[r2SCAN+rVV10 on rev-vdW-DF2 geometries] clean RuAl(110), ordered monolayer of the thiol C11H24OS (R-SH → RS* + ½ H2, R = 11-hydroxyundecyl), 1-molecule cell, 3.99 molecules/nm² (remark: not checked against measurements; r2SCAN+rVV10's magnetism here may be an artefact): energy of reaction per attached molecule starting from the unfunctionalised substrate and the gas (negative if downhill) = -3.27 eV, work function of the surface without the monolayer = 4.81 eV
[optB88-vdW on rev-vdW-DF2 geometries] adsorbate-free rutile-type TiO2(110), ordered monolayer of the carboxylic acid C12H25NO2 (R-COOH → RCOO* + H*, R = 11-aminoundecyl, H* on a surface anion), 2-molecule cell, 5.23 molecules/nm² (remark: not checked against measurements; sensitive to the slab's thickness; not every molecule is bonded to the surface; protons moved, so the layer isn't quite the equation's product): energy of reaction per attached molecule starting from the unfunctionalised substrate and the gas (negative if downhill) = -2.83 eV